Simulation summary

At the HSE level, BaCaV2O7 [#5] shows an atomic volume of 16.3 Å^3/atom.
At the PET-OMat-S (machine-learned potential) level, AgCu7 [#10] (remark: without LO-TO splitting) shows a highest-frequency Γ mode without LO–TO splitting of 253 1/cm.
At the PET-MAD-S 1.6 (machine-learned potential) level, ZrAuAl [#74] shows a formation enthalpy of -0.63 eV atom⁻¹.
At the PET-MAD-S 1.6 (machine-learned potential) level, Ga3Al2AsNP3 [#20] ((001) in-plane biaxial strain of +1.5%) shows an atomic volume of 18.7 Å^3/atom.
At the WC level, VHf2TaSi4 [#47] (at 12 GPa) shows an average DOS within approximately ±0.2 eV of the Fermi level of 0.473 states/eV per atom.
According to HSE, BaMoAsO6 [#162] has a highest spin magnetic moment among all atomic sites of 0.820 Bohr magnetons.
According to HSE, NbSiC2 [#26] (remark: doubtful: it includes the strain energy of another functional's geometry) has a formation enthalpy of 0.05 eV atom⁻¹.
According to BEEF-vdW, V2MoTe6 [#2] (remark: doubtful: it includes the strain energy of another functional's geometry) has a formation enthalpy of -0.22 eV atom⁻¹.
According to mBEEF, Sn2Ge3Se3Te2 [R-3m] (remark: doubtful: the gap is so narrow that the bands may be crossed or inverted) has a calculated min. direct gap of 0.094 eV.
According to SCAN, WSbBi [#139] (ε_[001] = +0.8%, uniaxial) has an average DOS within approximately ±0.2 eV of the Fermi level of 0.414 states/eV per atom.
At the r²SCAN level, MgLa2MoO6 [#148] shows an atomic volume of 12.5 Å^3/atom.
According to HSE06@PBE, GeSi13 [#8] (ε_[010] = +1.6%, uniaxial) has a calculated min. direct gap of 1.302 eV.